Computed values

NbWS₂Se₂ [P3m1], Sb_Nb, 1 out of 4; SCAN; near-Fermi-level density of states (DOS, window half-width ≈ 0.4 eV): 0.235 states/eV per atom
niobium tungsten sulfide (NbWS₄), 2D form; GFN1-xTB (tight binding); near-Fermi-level density of states (DOS, window half-width ≈ 0.4 eV): 0.574 states/eV per atom
Hf2TiC3 [I4/mmm]; rev-vdW-DF2; near-Fermi-level density of states (DOS, window half-width ≈ 0.4 eV): 0.149 states/eV per atom
tin germanide (SnGe₂) [P3m1], In_Sn (site 2 of 2), 1 out of 8; r2SCAN; near-Fermi-level density of states (DOS, window half-width ≈ 0.4 eV): 0.119 states/eV per atom
YTh₃P₇Cl [P1], short dopant–dopant distance; r2SCAN+SOC (remark: doubtful: the average over energy may be far from the value at the Fermi level itself, and can even change the other way); near-Fermi-level density of states (DOS, window half-width ≈ 0.4 eV): 0.053 states/eV per atom
PdCu3 [P4/mmm], Au substituting for Pd, under -2% of biaxial strain in the (001) plane, 25% Au; PBE; near-Fermi-level density of states (DOS, window half-width ≈ 0.4 eV): 0.306 states/eV per atom
TaSi₂C₃ [P3m1], Sb_Ta, 1 out of 4; revTPSS; near-Fermi-level density of states (DOS, window half-width ≈ 0.4 eV): 0.311 states/eV per atom
Au-Cu-Sn compound Au₂CuSn₃ [P6₃/mmc]; PBE; near-Fermi-level density of states (DOS, window half-width ≈ 0.4 eV): 0.339 states/eV per atom
L12 scandium trialuminide, Ti_Sc, dopant: Ti, 6.25%; r2SCAN; near-Fermi-level density of states (DOS, window half-width ≈ 0.4 eV): 0.305 states/eV per atom
CaAl2CGe [P3m1]; PBE; near-Fermi-level density of states (DOS, window half-width ≈ 0.4 eV): 0.187 states/eV per atom
Hf₃CN₂ [C2/m]; r2SCAN; near-Fermi-level density of states (DOS, window half-width ≈ 0.4 eV): 0.232 states/eV per atom
HfTaC2 [R-3m], Cl substituting for C, 25% Cl; PW91; near-Fermi-level density of states (DOS, window half-width ≈ 0.4 eV): 0.451 states/eV per atom
r-TiAl₂; PBE; near-Fermi-level density of states (DOS, window half-width ≈ 0.4 eV): 0.446 states/eV per atom
Pt₂SSe₃ [P3m1]; GFN1-xTB (tight binding); near-Fermi-level density of states (DOS, window half-width ≈ 0.4 eV): 0.315 states/eV per atom
D019 Fe₃Sn; PBE; near-Fermi-level density of states (DOS, window half-width ≈ 0.4 eV): 0.678 states/eV per atom; spin polarization near the Fermi level: -21.48 %; largest local spin magnetic moment μ_spin: 2.440 μ_B; vs experimental value: ordered moment = 2.27 μB (D0_19, for Fe, 77 K)
rhenium nitride (Re₃N) [Amm2], W_Re (12-fold site), (11-20)-oriented, in-plane biaxial strain of +3%, 1 of 24 sites doped; PBEsol; near-Fermi-level density of states (DOS, window half-width ≈ 0.4 eV): 0.480 states/eV per atom
Ba-Sr-Al-Ga compound BaSrAl₇Ga [Cm]; r2SCAN; near-Fermi-level density of states (DOS, window half-width ≈ 0.4 eV): 0.251 states/eV per atom
Li3TlTe3 [Pm-3m]; r2SCAN (remark: doubtful); near-Fermi-level density of states (DOS, window half-width ≈ 0.4 eV): 0.329 states/eV per atom
zirconium tungsten nitride (ZrWN₂) [P-6]; LDA; near-Fermi-level density of states (DOS, window half-width ≈ 0.4 eV): 0.166 states/eV per atom
PtSSe [P2₁/m]; PBE+D3(BJ); near-Fermi-level density of states (DOS, window half-width ≈ 0.4 eV): 0.196 states/eV per atom
tin rhenium sulfide (SnReS₄) [P-6m2], neutral Va_S (next to 3 Sn), 24 atoms per supercell; PBE+rVV10L; near-Fermi-level density of states (DOS, window half-width ≈ 0.4 eV): 0.494 states/eV per atom
Ag-Li-Cd compound Ag₃Li₂Cd [P-3m1]; PBEsol; near-Fermi-level density of states (DOS, window half-width ≈ 0.4 eV): 0.290 states/eV per atom; Γ-point frequency of the computational cell's topmost phonon branch: 356.2 cm-1; ħω_p (directional average): 7.065 eV; intraband plasma energy for polarisation parallel to the basal plane: 7.117 eV; free-carrier plasma energy in the c direction: 6.960 eV; direction-averaged ρλ: 10.43 10⁻¹⁶ Ω m²
manganese platinum tin antimonide (Mn₂Pt₂SnSb) [R3m], Cr_Mn (site 1 of 2), dopant: Cr, 12.5%; PBE; near-Fermi-level density of states (DOS, window half-width ≈ 0.4 eV): 0.443 states/eV per atom; spin polarization near the Fermi level: 18.49 %; net spin magnetic moment per cell: 29.05 μ_B; largest local spin magnetic moment μ_spin: 3.916 μ_B
Cs-Ba compound CsBa₂ [P6₃/mmc]; PBEsol; near-Fermi-level density of states (DOS, window half-width ≈ 0.4 eV): 1.013 states/eV per atom
SnSi₃Ge₄ [R3m], neutral Va_Sn, 32 atoms per supercell; revTPSS (remark: doubtful); near-Fermi-level density of states (DOS, window half-width ≈ 0.4 eV): 0.203 states/eV per atom
Ti₂CN [Imm2]; SCAN (remark: doubtful); near-Fermi-level density of states (DOS, window half-width ≈ 0.4 eV): 0.553 states/eV per atom
hafnium zirconium titanium nitride (Hf₅ZrTiN₇) [R3m], Bi_Hf (site 5 of 5), dopant: Bi, 6.67%; PBEsol; near-Fermi-level density of states (DOS, window half-width ≈ 0.4 eV): 0.328 states/eV per atom
indium manganese iron oxide (In₂MnFeO₆) [P-6m2], neutral Va_O (next to 3 Fe), 30 atoms per supercell; PBE (remark: not the ground state); near-Fermi-level density of states (DOS, window half-width ≈ 0.4 eV): 0.281 states/eV per atom; spin polarization near the Fermi level: 0.64 %; net spin magnetic moment per cell: 22.77 μ_B; largest local spin magnetic moment μ_spin: 3.149 μ_B
hafnium tantalum niobium nitride (Hf₂TaNb₂N₅) [Imm2]; SCAN; near-Fermi-level density of states (DOS, window half-width ≈ 0.4 eV): 0.350 states/eV per atom
Ta₂Nb₂V₂C₅N [Pm]; PBEsol; near-Fermi-level density of states (DOS, window half-width ≈ 0.4 eV): 0.472 states/eV per atom; ΔE_mix vs. P-6 TaNbVN₃ and P-6 TaNbVC₃: 0.210 meV atom⁻¹
fluorite-type cobalt disilicide, Zn_Co, 1 out of 8; r2SCAN+rVV10; near-Fermi-level density of states (DOS, window half-width ≈ 0.4 eV): 0.234 states/eV per atom
Hf₄CN₃ [Cmmm]; LDA; near-Fermi-level density of states (DOS, window half-width ≈ 0.4 eV): 0.254 states/eV per atom